First-principles data

## monoclinic Bi3Cl16Li3PbZn (P2)
r2SCAN+rVV10 results
largest acousto-optic figure of merit for longitudinal sound: 12.30 10⁻¹⁵ s³/kg
largest Brillouin figure n⁷p²/ρv: 317.6 10⁻⁹ m² s/kg
change of the mean refractive index with pressure: 13.65 10⁻³ per GPa

## tetragonal Al8BeO16Zn3 (P-4m2)
r2SCAN results
largest acousto-optic figure of merit for longitudinal sound: 0.37 10⁻¹⁵ s³/kg
largest Brillouin figure n⁷p²/ρv: 2.0 10⁻⁹ m² s/kg
change of the mean refractive index with pressure: -1.06 10⁻³ per GPa
largest stress-optic coefficient: 2.40 per TPa